According to hybrid DFT (HSE06), a (110) film of Ta5W4Ru (about 9 Å thick, with Co for the outermost Ru) has an electronic density of states near the Fermi level (within about 0.2 eV) of 0.614 states/eV per atom.
At the DFT (PBEsol) level, a (101)-cut slab of Rh5Zn (t_film ≈ 10 Å, surface ∥ parent {331}_cubic, outermost Rh → Co) shows an electronic density of states near the Fermi level (within about 0.2 eV) of 1.366 states/eV per atom, a spin polarization P close to the Fermi level of -11.88 % and a largest local magnetic moment (spin contribution) of 1.959 Bohr magnetons.
According to HSE12s, Ti4W (No. 11) has an electronic density of states near the Fermi level (within about 0.2 eV) of 0.704 states/eV per atom.
According to DFT-LDA, TiCuGeSi (No. 129) has an electronic density of states near the Fermi level (within about 0.2 eV) of 0.513 states/eV per atom.
At the DFT (r2SCAN) level, the ordered Rb0.5K0.5PtO2(010) surface (No. 38) (9.5 Å thick film) shows an electronic density of states near the Fermi level (within about 0.2 eV) of 0.526 states/eV per atom.
According to DFT (PBEsol), the (110) surface of Cs2TlMnCl6 (Fm-3m) (11.2 Å film) has an electronic density of states near the Fermi level (within about 0.2 eV) of 0.209 states/eV per atom, a spin polarization P close to the Fermi level of 100 % and a largest local magnetic moment (spin contribution) of 4.139 Bohr magnetons.
At the DFT-LDA level, the (010) surface of Ti3C2N (Immm) (8.5 Å film) shows an electronic density of states near the Fermi level (within about 0.2 eV) of 0.230 states/eV per atom.
According to hybrid DFT (HSE06), La4YAu5 (No. 123) has an electronic density of states near the Fermi level (within about 0.2 eV) of 0.565 states/eV per atom.
According to r2SCAN+SOC, the (100) surface of CaYZn4 (Immm) (4.4 Å film) has an electronic density of states near the Fermi level (within about 0.2 eV) of 0.915 states/eV per atom.
According to DFT (PBEsol), MgLaSn (I4/mmm) has an electronic density of states near the Fermi level (within about 0.2 eV) of 0.536 states/eV per atom.
At the optB88-vdW level, the Ti4TaRu(010) surface (No. 12) (4.5 Å thick film) shows an electronic density of states near the Fermi level (within about 0.2 eV) of 1.550 states/eV per atom.
According to HISS+SOC, the CaMgLaAg(110) surface (No. 99) (5.3 Å thick film) has an electronic density of states near the Fermi level (within about 0.2 eV) of 0.622 states/eV per atom.
At the r2SCAN+D3(BJ) level, a 2D sheet of Ti2SiAsTe2 (No. 115) (N = 2 layers) shows an electronic density of states near the Fermi level (within about 0.2 eV) of 0.325 states/eV per atom.
According to DFT (r2SCAN), the Sc6Te2Se(010) surface (No. 12) (5.7 Å thick film) has an electronic density of states near the Fermi level (within about 0.2 eV) of 1.006 states/eV per atom.
At the TM level, a (001)-cut slab of Cu2Al (film thickness ca. 8 Å, {0001} surface in the underlying hexagonal setting, Ti substitution at the outermost Al positions) shows an electronic density of states near the Fermi level (within about 0.2 eV) of 0.521 states/eV per atom.
According to hybrid DFT (HSE06), the Sc2HfIr2(11-20) surface (No. 164) (8.9 Å thick film) has an electronic density of states near the Fermi level (within about 0.2 eV) of 0.646 states/eV per atom.